First-principles data

1. MoSi2 (moly disilicide) [I4/mmm, no. 139], interstitial Mg (Mg_i) diffusion: optB86b-vdW on r2SCAN geometries (remark: not checked against measurements; may not be converged with the cell's size) solution energy at the highest saddle (against bulk Mg) 7.42 eV